Computed values

At the LAK level, Cd2Zn3Se4Te(100) surface (Imm2) (8.5 Å slab) shows an IP of 5.82 eV.
According to DFT (PBE), perovskite lanthanum lutetium oxide(001) surface (8.7 Å slab) has an IP of 5.20 eV.
At the PBE+D3(BJ) level, a two-dimensional (2D) nanosheet of In2PBr (Pmn21) (thickness 1 layer) shows an IP of 5.55 eV.
At the HSEsol level, the (11-20) surface of TlBiSeTe (R3m) (4.3 Å film) shows an IP of 5.16 eV.
According to HSE06@PBE, a two-dimensional (2D) nanosheet of brucite-type CdH2O2 (3L) has an IP of 5.56 eV.
According to DFT (PBEsol), the (010) surface of ZnSiPAs (Cc) (3.9 Å film) has an IP of 5.65 eV.
According to DFT (PBEsol), a sheet of HfSSe (C2/m) (5 layers) has an IP of 5.76 eV.
According to DFT (PBEsol), YSc2InN4(100) surface (I-4m2) (9.3 Å slab) has an IP of 3.76 eV.
At the PBEsol+D3 level, a two-dimensional (2D) nanosheet of Ga3Te2Se shows an IP of 5.15 eV.
According to DFT (PBE), the (11-20) surface of Al3PAs2 (P3m1) (8.0 Å film) has an IP of 5.48 eV.
According to r2SCAN meta-GGA, the (11-20) surface of Al2O3 (R3m) (4.5 Å film) has an IP of 6.65 eV.
According to PBE+D3(BJ), a two-dimensional (2D) nanosheet of As2Sb2SeTe5 (Pm) (thickness 1 layer) (remark: doubtful) has an IP of 4.70 eV.